Calculated properties

According to SevenNet-l3i5 (machine-learned potential), a vanadium substitutional on hafnium (10-fold site) in tetragonal Hf3Te2 (space group I4/mmm) (1 in every 15 substituted) (remark: doubtful: it includes the strain energy of another functional's geometry) has a substitution energy E_sub of 0.73 eV.
At the PET-OMat-S (machine-learned potential) level, Al substituting for Zn in ZnSb2 (space group P43212) (1 in 8) shows a substitution energy E_sub of 0.34 eV.
According to r2SCAN, Cl_Se (site 1 of 2) in monoclinic scandium(III) selenide (space group C2/m) (1 in every 18 substituted) (remark: doubtful) has a substitution energy E_sub of -0.38 eV.
According to rVV10, Ti_Ge in hexagonal Bi2Ge3O9 (space group P6_3/m) (1 in every 6 substituted) has a substitution energy E_sub of -4.19 eV.
According to HSE06, Ge_Pb in pyrite-type lead dioxide (space group Pa-3) (1 in every 16 substituted) (remark: doubtful: it includes the strain energy of another functional's geometry) has a substitution energy E_sub of -1.71 eV.
According to PET-OMat-S (machine-learned potential), As_Ge in orthorhombic TiRuGe (space group Pnma) (1 in every 8 substituted) has a substitution energy E_sub of -0.33 eV.
At the LDA level, C_P (next to 6 Ti) in trigonal HfTi3As2P2 (space group P3m1) (1 in every 8 substituted) (remark: doubtful: it includes the strain energy of another functional's geometry) shows a substitution energy E_sub of 1.49 eV.
According to LDA, W substituting for Cr (12-fold site) in Cr23C6 (space group Fm-3m) (1 in 23) (remark: doubtful: it includes the strain energy of another functional's geometry) has a substitution energy E_sub of 1.01 eV.